Calculated properties

Calculations on a neutral interstitial Ar atom (Ar_i) in scandium antimonide (ScSb) (space group P6_3/mmc) (32 atoms per supercell) with r2SCAN yield a largest shift of a host atom of 0.407 Å. Calculations on the (010) surface of BeZn2S3 (space group Imm2) (16.5 Å film) with LDA yield an ionization potential of 6.17 eV. Calculations on MgTl2SiTe4 (space group I-42m) with r2SCAN yield an energy of formation of -0.49 eV per atom. With r2SCAN, we obtain for a (100) thin film of Pd8CuIn2 (ca. 13 Å thick, in the ordered crystal's own setting) a calculated band gap of 0.00 eV.